First-principles data

Within r2SCAN, tantalum impurity atoms dissolved in Zr (P63/mmc) (remark: this method missed its lab check on differences between solutes) is found to have an equilibrium activation enthalpy of vacancy-assisted diffusion, with its most stable site as the zero of energy of 3.21 eV. Within PBEsol, the band of the torsion of OH bonded to Hf (one mode per cell) at the reacting site before the step Hf-O-H* + SiH3(NiPr2) → Hf-O-SiH3* + HNiPr2 (earlier: HfCl4 binds at O-H and loses Cl as HCl, then H2O replaces the grafted group's Cl with OH, releasing HCl (three times)) on hydroxylated α-cristobalite SiO2(101) (single silanols, 4.9 OH/nm²) (1.6 nm² cell) (remark: not checked against measurements; less sure, as it couples to atoms that were held; rough, from few k-points) is found to have an in-plane IR intensity per cell (x + y) of 9.2 km/mol. Within rev-vdW-DF2, cyclopentadienyl adsorbates on tungsten (110) (1.78 nm² cell) (remark: not checked against measurements; a forced packing, past saturation) is found to have an E_f per adsorbate at 4.5 nm⁻² (average, referenced to CH4(g) and H2(g)) of 4.49 eV. Within r2SCAN, an O atom (bonded to 1 In, 1 Ga and 1 Zn at 1.88 to 2.12 Å) in amorphous InGaZnO4 (cooled at 3 K/ps) (defect-free, quenched sample 5) (remark: such values missed their lab check; a learned potential made the glass) is found to have a C_Q (e²qQ/h) of ¹⁷O of 4.15 MHz and an EFG tensor asymmetry of 0.43.